DFT results

Q: What does HSE06-D3(BJ)//r2SCAN+rVV10 give for the reaction Si3H8(g) → Si3H7* + H* (dissociative adsorption) at the two atoms of one dimer (bare Ge and bare Ge) on clean Ge(001)-(2×1) (surface cell area 2.56 nm²) (remark: r2SCAN+rVV10 missed its lab check on barriers)?
A: The activation energy with respect to the adsorbed reactant is 0.65 eV, the energy of the transition state above the separated reactants is -0.42 eV, the reverse barrier is 1.75 eV and the overall barrier height, largest energy difference between any state and a later, higher one is 0.65 eV.

Q: What does rev-vdW-DF2//r2SCAN+rVV10 give for the reaction O-Sn(iPr)(NMe2)2* + NH3 → O-Sn(iPr)(NH2)(NMe2)* + HNMe2 (co-reactant's ligand exchange; following O-H* + Sn(iPr)(NMe2)3 → O-Sn(iPr)(NMe2)2* + HNMe2; the grafted Sn is bonded to one O of the surface) on SiO2(101) (α-cristobalite, 4.9 single silanols/nm²) (1.63 nm² surface cell) (remark: r2SCAN+rVV10 missed its lab check on barriers; a higher saddle may lie on the way; a lower path may exist; the saddle covers only part of the step)?
A: The ΔE‡ relative to the adsorbed reactants is 0.50 eV, the ΔE_TS (vs. separated reactants) is -0.13 eV, the backward activation energy from the adsorbed product complex is 0.12 eV and the maximum rise in energy from any state to a later one on the full reaction and desorption profile is 0.87 eV.

Task: estimate the RPBE//r2SCAN+rVV10 result for the reaction GeH3C4H9(g) → GeH2C4H9* + H* (dissociative adsorption) at neighbouring atoms of two dimers in one row (bare Si and bare Si) on clean Si(001)-2×1 (2.36 nm² cell) (remark: r2SCAN+rVV10 missed its lab check on barriers; a state with two lone dangling bonds may have a lower, spin-polarized form).
Answer: ΔE‡ relative to the adsorbed reactants 0.27 eV, ΔE_TS (vs. separated reactants) 0.39 eV, reverse barrier 1.70 eV and largest energy rise from any state to any later state along the reaction coordinate 0.39 eV

Q: What does r2SCAN+rVV10 give for the etch step (*N)2(*NH)SiF + HF(g) + HF(g) → (*N)(*NH)SiF2 + *NH + HF(g) (HF breaking the Si-N back bond (to *N), with a second HF as the proton's relay) on amorphous Si3N4 with 4.3 F and 4.3 NH per nm² (at the Si that starts bonded to F at 1.59, N at 1.69, N at 1.80 and N at 1.84 Å, whose 1.80 Å bond breaks, 1.16 nm² cell) (remark: this method missed its lab check on barriers; its edge-sharing tetrahedra may be unusually reactive; one patch of a glass that a learned potential made; one site of one small amorphous model; the surface is metastable, as it has a lower form)?
A: The reaction barrier measured from the adsorbed initial state is 1.26 eV, the ΔE_TS vs. isolated reactants is 0.07 eV and the backward barrier from the surface-bound products is 1.02 eV.